Calculated properties

Crystal	Symmetry	System	Method	Length of lattice vector a [Å]	b lattice parameter [Å]	Cell length c [Å]	Average distance from the impurity site to the 4 nearest atoms [Å]	Relative change in volume per atom [%]
monoclinic Ca1 Ga4 O7	C2/c	Ga-site Ir (Ir_Ga) (site 2 of 2), substitution level 1/8	HSE06	13.16	9.023	5.716	1.955	0.713